Computed values

r2SCAN+rVV10 run on Ru2As3P in Pm finished: median photon energy of the optical transitions = 3.755 eV
MACE-MPA-0 (machine-learned potential) run on Fe₉Al₂Ga in C2/m, ordered variant in C2/m finished: K_0 = 171 GPa
r2SCAN+rVV10 run on SbI₃ (antimony triiodide) in P3̄1m finished: elastic stiffness coefficient c33 = 18.73 GPa, elastic stiffness coefficient c44 = 4.06 GPa, Voigt-Reuss-Hill Poisson ratio ν_VRH = 0.265
rev-vdW-DF2 run on WV₃S₂Se₆ in P3m1 finished: density of states within about 0.4 eV of the Fermi energy = 0.449 states/eV per atom, electron spin polarization in an energy window around E_F = -16.38 %, maximum spin magnetic moment on a single atom = 0.821 μ_B